Q: What does r²SCAN give for Li4(OH)3I (P21/m)?
A: The density-of-states mass of conduction electrons is 0.49 mₑ, the conduction band effective density of states Nc at 300 K is 8.6e+18 cm⁻³, the energy separation between the two lowest conduction bands is 1.25 eV, the hole effective mass is 7.1 mₑ, the density of states effective mass of holes is 12 mₑ and the effective density of states for holes at T = 300 K is 1e+21 cm⁻³.

Q: What does r²SCAN give for La2PtAu (#38)?
A: The spectral extent of optical hyperbolicity is 0.00 eV and the average interband ε₂ between 800 and 2500 nm is 25.

Task: estimate the HSE06 result for PbNiPuO6 (#163).
Answer: theoretical lowest direct bandgap 1.05 eV

Task: estimate the r²SCAN shifted to the HSE06 gap result for BiZnF5 (#14).
Answer: n∞ 1.64, electronic dielectric constant 2.70, refractive index at a wavelength of 589 nm 1.66, long-wavelength refractive-index anisotropy 0.033, 589 nm birefringence 0.034 and Abbe no. 48

Q: What does r²SCAN+rVV10 give for Rb2PtAs2S6 (#147)?
A: The energy separation ΔE to the next valence band is 0.49 eV.

Task: estimate the r²SCAN result for Hf2Ti4TaNb2 (#2).
Answer: D(EF) with spin-orbit interaction 1.02 per eV per atom and cohesive energy per atom with spin-orbit coupling (SOC) 5.58 eV atom⁻¹

Q: What does r²SCAN give for ScPd4In (#12)?
A: The ⟨q_Bader⟩(Sc) is 1.64 e, the ⟨q_Bader⟩(Pd) is -0.55 e and the ⟨q_Bader⟩(In) is 0.55 e.

Task: estimate the r²SCAN result for CaAgGe2 (P21/m).
Answer: theoretical energy gap 0.0 eV